Calculated properties

HSE run on tetragonal potassium aluminum selenide (KAlSe2) (I-42d, No. 122) finished: formation energy = -1.25 eV per atom
HSE run on cubic palladium antimonide (Pd3Sb) (Pm-3m, No. 221), fixed Ni3Sb cell finished: mean density of states in a window of roughly ±0.2 eV centred on EF = 0.425 states/eV per atom, mean Fermi velocity ⟨vF⟩ = 6.718 10⁵ m/s
r2SCAN+D3(BJ) run on triclinic C10H10O4Se2 (P-1, No. 2) finished: formation energy = -0.35 eV per atom
r²SCAN run on TiMnCo4 (F-43m), +1.5% biaxial strain in the (001) plane (remark: doubtful) finished: magnetic moment = 1.52 μB per atom
r²SCAN run on tetragonal intermetallic TiCu2Al5 (I4/mmm, No. 139) finished: calculated band gap Eg = 0.00 eV
N12 run on Rh7Zn (Fm-3m) finished: calculated band gap Eg = 0.00 eV
r²SCAN run on LaAu4Pb3 (P4/mmm) finished: density ρ = 12.49 g/cm3, mean NN distance = 2.922 Å, unit cell dimension a = 5.629 Å, unit-cell parameter c = 6.498 Å, average distance from the Pb site to its first coordination shell = 3.055 Å
HSE06+BSE run on BaPbF6 (R-3) finished: lowest direct exciton binding energy = 2.329 eV, energy of the lowest optically active exciton = 3.337 eV, refractive index at 589 nm including excitonic effects = 1.724